Computed values

At the r²SCAN level, hexagonal BaCd<sub>3</sub>Ge<sub>2</sub> in P6/mmm, No. 191 shows a formation energy per atom of -0.13 eV/atom.